{"compound": "In3B5As8", "space_group": "No. 6", "method": "PBE+D3(BJ)", "density of states within about 0.4 eV of the Fermi level [states/eV per atom]": 0.255}
{"compound": "TiTaNbC3", "space_group": "P-3m1", "system": "P-3m1 order with 0% unlike pairs", "method": "WC", "density of states within about 0.4 eV of the Fermi level [states/eV per atom]": 0.307}
{"compound": "Cu4GaTaO8", "space_group": "No. 119", "method": "AM05", "density of states within about 0.4 eV of the Fermi level [states/eV per atom]": 0.312, "spin polarisation near the Fermi level [%]": -14.40, "largest spin moment on one atom [μB]": 0.525}
{"compound": "Ta2NS", "space_group": "No. 38", "system": "-2.4% uniaxial deformation along [010]", "method": "GGA-PBEsol", "density of states within about 0.4 eV of the Fermi level [states/eV per atom]": 0.420, "energy relative to the unstrained cell [meV/atom]": 5.576, "uniaxial stress, positive in tension [GPa]": -5.155}
{"compound": "Cr2Zr2C3Si", "space_group": "P3m1", "method": "DFT-LDA", "density of states within about 0.4 eV of the Fermi level [states/eV per atom]": 0.625, "spin polarisation near the Fermi level [%]": 21.45, "largest spin moment on one atom [μB]": 0.989}
{"compound": "Ag2Au7Sn2Bi", "space_group": "No. 156", "method": "GGA-PBE", "density of states within about 0.4 eV of the Fermi level [states/eV per atom]": 0.274}
{"compound": "Cu2SbBr", "space_group": "P3m1", "method": "PBEsol+D3", "density of states within about 0.4 eV of the Fermi level [states/eV per atom]": 0.407}
{"compound": "4H-BaRuO3", "system": "(0001) biaxial strain, ε = +1.5%", "method": "GGA-PBEsol", "remark": "doubtful", "density of states within about 0.4 eV of the Fermi level [states/eV per atom]": 0.614}
{"compound": "Al8C3Si3", "space_group": "C2/m", "method": "r²SCAN", "density of states within about 0.4 eV of the Fermi level [states/eV per atom]": 0.217}
{"compound": "Pd3Al7", "space_group": "Im-3m", "method": "LAK", "density of states within about 0.4 eV of the Fermi level [states/eV per atom]": 0.217}
{"compound": "SrMg4Ti", "space_group": "No. 187", "method": "DFT-LDA", "remark": "doubtful", "density of states within about 0.4 eV of the Fermi level [states/eV per atom]": 0.943, "largest spin moment on one atom [μB]": 0.713}
{"compound": "TaMo3S5Te3", "space_group": "Pm", "system": "+0.8% uniaxial strain along [100]", "method": "DFT-LDA", "density of states within about 0.4 eV of the Fermi level [states/eV per atom]": 0.309}